Computed values

Crystal	Space group	Case	Theory	Nearest-neighbour Pd–O distance, charge state -3 [Å]	Displacement of Pd from the lattice site in charge state -3 [Å]	Nearest-neighbour Pd–O distance, charge state -4 [Å]	Displacement of Pd from the lattice site in charge state -4 [Å]
Hf1 O4 Zr1	Cmmm, orthorhombic	Pd_Zr center	DFT (r2SCAN)	2.19	0.00	2.01	1.23